Task: estimate the r²SCAN+rVV10 result for the reaction H2(g) → H* + H* (dissociative adsorption) at the two atoms of one dimer (bare As and bare As) on β phase of the clean GaAs(001)-c(4×4) surface (the dimer is the middle one of its block, 1.28 nm² cell) (remark: not checked against measurements).
Answer: pre-reaction adsorption energy, negative when bound -0.03 eV

Task: estimate the DFT (r2SCAN) result for (111) cleavage through a layer of substitutional P on Si sites in cubic elemental silicon (Fd-3m) (1.95 P per nm² or 1 per 4 primitive cells of the plane, neutral cell, cut between atomic planes 2.36 Å apart) (remark: not checked against measurements; may depend on the slab's thickness; less certain, as the guest may lift the face's reconstruction).
Answer: relaxed ΔW_sep per P atom (bulk-to-surface E_seg, negative if embrittling) -1.44 eV, change in relaxed work of separation ΔW_sep/W_sep,0 relative to the pure crystal -14.8 % and relaxed cleavage energy (sum over both faces) 2.58 J/m²

Task: estimate the HSE06 + transition-state theory with r²SCAN prefactors result for oxygen vacancy in amorphous indium–gallium–zinc oxide (In:Ga:Zn atomic ratio 1:3:2) (168-atom sample no. 6) (remark: a learned potential made the glass; not checked against measurements).
Answer: E_a from an Arrhenius fit of the defect diffusivity over 100–400 °C, charge state +2 1.71 eV and log10 of the diffusion prefactor in cm²/s (charge +2, 100 to 400 °C) -3.0

Q: What does r²SCAN+SOC give for ScAu2In (Fm-3m) (r2SCAN structure)?
A: The average Fermi velocity is 8.37 ×10⁵ m/s.

Q: What does r²SCAN with semicore states give for a Zn atom (bonded to 4 O at 1.95 to 2.06 Å) in amorphous In-Ga-Zn-O (In:Ga:Zn = 5:1:6) (defect-free, quenched sample 4) (remark: such values missed their lab check; a learned potential made the glass)?
A: The ⁶⁷Zn NMR quadrupolar coupling parameter C_Q is -20.4 MHz.

Q: What does RPBE on r²SCAN+rVV10 geometries give for the Mo(111)/w-AlN(0001)/Mo(111) capacitor in short circuit (8 cation planes thick, bcc Mo strained to fit the film, abrupt single-domain model) (remark: the same calculation in r2SCAN+rVV10 missed its lab check; an electrode reconstructed; includes any change in the interface's bonding)?
A: The n-type SBH difference between polarization states (away from minus toward the electrode) is 0.01 eV.

Task: estimate the HSE06-D3(BJ)//r²SCAN+rVV10 result for tricarbonyl(trimethylenemethane)ruthenium adsorbed on a full inhibitor layer of acetic acid (bound by AcOH + OH* → C2H3O2* + H2O; 6.7 per nm²), less one molecule per cell, on a-HfO2 with a surface OH coverage of 6.7 per nm² (1.19 nm² cell) (remark: not checked against measurements; one patch of a glass that a learned potential made).
Answer: adsorption energy of the intact molecule, negative when bound -0.56 eV

Q: What does r²SCAN-D4//ωB97X-D3(BJ) give for dissociative electron capture by gaseous SiH3(NiPr2) to form the SiH3⁻ anion and neutral NiPr2 (remark: not checked against measurements)?
A: The 0 K thermochemical threshold energy is 2.09 eV.

Task: estimate the HSE06 on r²SCAN geometries result for a Zn atom (bonded to 4 O at 1.95 to 2.05 Å) in amorphous In-Ga-Zn-O (In:Ga:Zn = 5:1:3) (defect-free, quenched sample 1) (remark: such values missed their lab check; a learned potential made the glass).
Answer: ⁶⁷Zn NMR quadrupolar coupling parameter C_Q 17.6 MHz

Task: estimate the LAK on r²SCAN geometries result for an In atom (bonded to 6 O; 3.89 Å from the defect) at an O vacancy holding one H (charge -1; as H on metal; the missing O was bonded to 3 In; nearest metals In at 2.1 Å, In at 2.1 Å, In at 2.2 Å, Ga at 3.3 Å and In at 3.3 Å) in amorphous In-Ga-Zn-O (In:Ga:Zn = 2:1:2) (remark: such values missed their lab check, which had only other elements; a learned potential made the glass; metals trap two of the electrons, and in HSE06 such forms are almost never as stable as charge +1).
Answer: ¹¹⁵In NMR quadrupolar coupling parameter C_Q 265 MHz

Task: estimate the DFT (r2SCAN) result for an In atom (bonded to 6 O; to 5 O without the defect; 3.50 Å from the defect) at an O vacancy holding one H (charge +1; as H on metal; the missing O was bonded to 4 In; nearest metals In at 2.0 Å, In at 2.1 Å, In at 2.2 Å, In at 2.8 Å and In at 3.7 Å) in amorphous In-Ga-Zn-O (In:Ga:Zn = 4:1:1) (remark: such values missed their lab check, which had only other elements; a learned potential made the glass).
Answer: ¹¹⁵In NMR quadrupolar coupling parameter C_Q -211 MHz and quadrupolar asymmetry 0.42

Q: What does PW6B95-D3(BJ)//ωB97X-D3(BJ) give for the product complex of the gas-phase reaction Hf(N(CH3)2)4 + Si(OH)(NH2)3 → Hf(OSi(NH2)3)(N(CH3)2)3 + HN(CH3)2 (singlet; second reactant: a molecular model of a silanol on nitride; surface modeled: silicon nitride) (remark: not checked against measurements)?
A: The ΔH_298 with respect to the isolated reactants is -176.5 kJ mol⁻¹.

Q: What does DFT (r2SCAN) give for Hf on the In site neighboring an O self-interstitial in c-diindium trioxide (charge +1, C1 symmetry, local vibrational mode: the highest of 2, mainly a stretch of O-O)?
A: The squared amplitude of the normalized mass-weighted eigenvector on one O atom at a distance of 1.48 Å from the defect O is 0.50, the mode kinetic energy fraction on the defect O is 0.49 and the displacement angle θ relative to ⟨110⟩ (defect O) is 15 °.

Q: What does r²SCAN + dilute-defect thermodynamics give for Cu2Al3 (P-3m1) (0.2 at.% excess Cu) (remark: this method missed its lab check on diffusion in compounds; a lower path may exist)?
A: The effective E_a of diffusion by the Cu vacancy mechanism at 300 °C, basal plane, sum of formation and migration energies is 2.18 eV, the effective activation energy for diffusion in the basal plane via the Al antisite-vacancy pair at 300 °C (formation + migration) is 2.88 eV, the effective activation energy for diffusion in the basal plane via the Cu antisite-vacancy pair at 300 °C (formation + migration) is 1.40 eV and the Q_eff for basal-plane diffusion via divacancies at 300 °C, E_f + E_m is 1.53 eV.

Task: estimate the HSE06 ΔSCF on r²SCAN+rVV10 geometries result for a Cl atom (bonded to Hf; accepting an H bond from O; Cl-Hf 2.37 Å; one of 2 alike) of intact adsorbed HfCl4 on α-cristobalite SiO2 (101) with silanol number α_OH = 4.9 nm⁻² (single silanols) (coverage 0.61 per nm²) (remark: its lab check passed, but had no case like this).
Answer: E_B(Cl 2p3/2) (adsorbate-free surface E_vac = 0, calibrated to one experimental line) 204.84 eV

Task: estimate the DD-PBE0 result for interstitial O in a-InGaZnO4 cooled at a rate of 3 K ps⁻¹ (at a site where it rests at charge 0 as a peroxide ion, with O bonded to Ga at 2.04 Å, Zn at 2.13 Å, In at 2.27 Å, and O bonded to In at 2.16 Å, In at 2.20 Å) (remark: a learned potential made the glass; not checked against measurements, and a related check on crystals missed; a single hole may be bound too weakly; one site in one model; includes a lasting rearrangement of the glass).
Answer: effective Hubbard correlation energy U of the defect -1.27 eV

Task: estimate the LAK ΔSCF on r²SCAN geometries result for amorphous In-Ga-Zn-O (In:Ga:Zn = 1:1:2) (defect-free, quenched sample 5) (remark: such values missed their lab check; a learned potential made the glass).
Answer: Δ[E_B(O 1s) − E_B(In 3d)] (mean binding energies, relative to crystalline In2O3) 0.22 eV, average O 1s − Ga 2p core-level binding energy difference minus that of crystalline β-Ga2O3 -0.22 eV and Δ[E_B(O 1s) − E_B(Zn 2p)] (mean binding energies, relative to crystalline ZnO) -0.33 eV

Task: estimate the r²SCAN-D4/SMD//B3LYP-D4 with 12 explicit outer waters result for the aqueous half-reaction [Fe(C3H4N2)(H2O)5]³⁺ + e⁻ ⇌ [Fe(C3H4N2)(H2O)5]²⁺ (ligand, in any protonation state: imidazole) (remark: the method's mean absolute error on like measurements is 0.30 V).
Answer: standard-state reduction potential referenced to SHE 0.45 V

Task: estimate the scalar-relativistic PBE0 result for a pair of neutral Ge and Mo atoms in vacuum (lowest electronic state found, head-on collision, by centre-of-mass energy) (remark: not checked against measurements).
Answer: internuclear separation at closest approach for E = 1000 eV 0.616 Å and internuclear separation at closest approach for E = 3000 eV 0.4416 Å

Task: estimate the transition-state theory on ωB97M-V//r²SCAN+rVV10 result for the ligand transfer F* + SiCl4 → Cl* + SiFCl3, which hands Cl to a top Zn atom (originally bonded to 5 F) on ZnF2(110) (1.65 nm² cell) (remark: r2SCAN+rVV10 missed its lab check on barriers).
Answer: log10 of the rate of passing over the activation barrier in s⁻¹ per available site, gas reactant at 1 Torr, 150 °C 2.0, log10 of the rate of passing over the activation barrier in s⁻¹ per available site, gas reactant at 1 Torr, 250 °C 1.8, log10 of the rate of passing over the activation barrier in s⁻¹ per available site, gas reactant at 1 Torr, 350 °C 1.7, log10 of the surface reaction rate constant in s⁻¹ at 150 °C, from the adsorbed state 5.0, log10 of the surface reaction rate constant in s⁻¹ at 250 °C, from the adsorbed state 6.4 and log10 of the surface reaction rate constant in s⁻¹ at 350 °C, from the adsorbed state 7.3

Q: What does DD-RSH-CAM give for In on the Ti site in anatase (titanium(IV) oxide) (remark: this method missed its lab check)?
A: The transition level ε(0/−1) measured from the VBM is 1.73 eV and the transition level ε(0/−1) measured down from the CBM is 2.93 eV.

Task: estimate the DFT (r2SCAN) result for wurtzite ZnO with 4.17% of the anions replaced by S (stress-free, Zn48O46S2 cell, single domain) (remark: not checked against measurements).
Answer: elastic modulus C11 204 GPa, elastic modulus C12 123 GPa, elastic modulus C13 108 GPa, elastic modulus C33 218 GPa and elastic modulus C44 38 GPa

Task: estimate the detailed balance with unit sticking on RPBE//rev-vdW-DF2 result for CF3C(O)CCOH adsorbed on Ir(211) (remark: the same calculation in rev-vdW-DF2 missed its lab check on binding energies).
Answer: log10 of the desorption rate constant in s⁻¹ at 200 °C -8.0, log10 of the desorption rate constant in s⁻¹ at 300 °C -3.1 and log10 of the desorption rate constant in s⁻¹ at 400 °C 0.3

Task: estimate the DD-PBE0 on r²SCAN+rVV10 geometries result for perovskite SrTiO3 with 3 Sr replaced by Ba in a supercell of 4 formula units (lowest arrangement found, (001) film at 0% biaxial strain, space group Pm) (remark: not checked against measurements; for one orientation of the dopants).
Answer: calculated E_gap 3.73 eV